DFT results

According to r²SCAN-D4//ωB97X-D3(BJ), gaseous Ga(vinyl)2 (name: divinylgallium) (remark: not checked against measurements) has a vertical ionization energy of 7.22 eV, an adiabatic ionization energy of 6.10 eV, a vertical electron affinity of 0.65 eV, an adiabatic electron affinity of 1.19 eV and an anion vertical detachment energy of 1.56 eV. At the PBE0-D3(BJ)//ωB97X-D3(BJ) level, gaseous ClO3F (name: fluorotrioxochlorine) (remark: not checked against measurements) shows a vertical ionization energy of 12.99 eV, an adiabatic ionization energy of 12.77 eV, an adiabatic electron affinity of 2.70 eV and an anion vertical detachment energy of 4.72 eV. According to PBE0-D3(BJ)//ωB97X-D3(BJ), gaseous Ni(CO)2(OH2) (name: aquadicarbonylnickel) (remark: not checked against measurements; the double hybrid and the other functionals disagree) has a vertical ionization energy of 7.32 eV, an adiabatic ionization energy of 6.70 eV, an adiabatic electron affinity (the anion is in loosely held pieces) of 0.62 eV and an anion vertical detachment energy (the anion is in loosely held pieces) of 1.29 eV. At the B2GP-PLYP-D3(BJ)//ωB97X-D3(BJ) level, gaseous InH2(tBu) (name: (tert-butyl)dihydridoindium) (remark: not checked against measurements) shows a vertical ionization energy of 8.51 eV, an adiabatic ionization energy of 7.52 eV, a vertical electron affinity of 0.16 eV, an adiabatic electron affinity of 0.53 eV and an anion vertical detachment energy of 1.20 eV. At the B2GP-PLYP-D3(BJ)//ωB97X-D3(BJ) level, gaseous W(C2H4)(CO)5 (name: pentacarbonyl(ethylene)tungsten) (remark: not checked against measurements) shows a vertical ionization energy of 8.07 eV and an adiabatic ionization energy of 7.96 eV. According to ωB97M-V//ωB97X-D3(BJ), gaseous nBu (name: butyl radical) (remark: not checked against measurements) has a vertical ionization energy of 8.18 eV and an adiabatic ionization energy (the cation is rearranged) of 6.95 eV. At the r²SCAN-D4//ωB97X-D3(BJ) level, gaseous SnMe3I (name: iodotrimethyltin) (remark: not checked against measurements) shows a vertical ionization energy of 8.65 eV, an adiabatic ionization energy of 8.52 eV and an adiabatic electron affinity of 0.66 eV. According to ωB97M-V//ωB97X-D3(BJ), gaseous TiCl3(NH2) (name: amidotrichlorotitanium) (remark: not checked against measurements) has a vertical ionization energy of 10.54 eV, an adiabatic ionization energy of 9.87 eV, a vertical electron affinity of 1.87 eV, an adiabatic electron affinity of 2.45 eV and an anion vertical detachment energy of 2.91 eV. At the CCSD(T)//ωB97X-D3(BJ) level, gaseous P(O)H (name: hydridooxophosphorus) (remark: not checked against measurements) shows a vertical ionization energy of 10.40 eV, an adiabatic ionization energy of 10.35 eV, a vertical electron affinity of 0.85 eV, an adiabatic electron affinity of 1.00 eV and an anion vertical detachment energy of 1.05 eV. According to CCSD(T)//ωB97X-D3(BJ), gaseous SnCl2(NH3) (name: amminedichlorotin) (remark: not checked against measurements) has a vertical ionization energy of 9.30 eV, an adiabatic ionization energy of 8.81 eV, an adiabatic electron affinity (the anion is in loosely held pieces) of 0.94 eV and an anion vertical detachment energy (the anion is in loosely held pieces) of 1.97 eV. At the ωB97M-V//ωB97X-D3(BJ) level, gaseous CMe4 (name: neopentane) shows a vertical ionization energy of 11.09 eV and an adiabatic ionization energy of 9.92 eV. According to r²SCAN-D4//ωB97X-D3(BJ), gaseous THF (name: tetrahydrofuran) (remark: this method's mean absolute error is over its lab check's limit) has a vertical ionization energy of 9.15 eV. According to CCSD(T)//ωB97X-D3(BJ), gaseous SF3 (name: sulfur trifluoride) (remark: not checked against measurements) has a vertical ionization energy of 11.17 eV, a vertical electron affinity of 2.19 eV and an anion vertical detachment energy of 3.50 eV. According to PBE0-D3(BJ)//ωB97X-D3(BJ), gaseous BHCl (name: chlorohydridoboron) (remark: not checked against measurements) has a vertical ionization energy of 8.85 eV, a vertical electron affinity of 0.19 eV, an adiabatic electron affinity of 0.51 eV and an anion vertical detachment energy of 1.09 eV. At the B2GP-PLYP-D3(BJ)//ωB97X-D3(BJ) level, gaseous Ir(NMe2)3 (name: tris(dimethylamido)iridium) (remark: not checked against measurements) shows a vertical ionization energy of 6.66 eV, an adiabatic ionization energy of 6.65 eV, an adiabatic electron affinity of -0.22 eV and an anion vertical detachment energy of 0.78 eV. According to B2GP-PLYP-D3(BJ)//ωB97X-D3(BJ), gaseous IrCp2 (name: bis(cyclopentadienyl)iridium) (remark: not checked against measurements) has a vertical ionization energy of 4.37 eV, an adiabatic ionization energy of 3.93 eV, an adiabatic electron affinity of 0.58 eV and an anion vertical detachment energy of 1.39 eV.